Simulation summary

| Formula | Space group | Functional | Result |
|---|---|---|---|
| K2PtTe2 | Immm, orthorhombic | r2SCAN+rVV10 | formation energy per atom -0.93 eV per atom |
| LiSi6S | R-3m, rhombohedral | hybrid DFT (HSE06) | calculated direct gap Eg^dir 2.07 eV |
| Sc2TiN3 | P-3m1, trigonal | r2SCAN, from the optical spectrum | Drude plasma frequency 4.39 eV |
| ThOsBe | I4_1md, tetragonal | r2SCAN+rVV10 | mean atomic volume 18.6 Å^3/atom |